Calculated properties

* cubic AlN in F-43m, No. 216, (110) facet, 7.7 Å thick film: HSE06@PBE calculated energy band gap 3.60 eV; vs experimental value: bulk AlN (zincblende, F-43m): band gap 5.34 eV
* monoclinic Mo4S5Te2Se in Pm, No. 6: GW (G₀W₀@PBEsol) calculated energy band gap 0.68 eV